We ran r2SCAN meta-GGA on cubic Mn1 Nb1 Rh1 Ru1 [F-43m] and found that its permittivity at 633 nm (ε1) is 16 and its permittivity at 633 nm (ε2) is 29.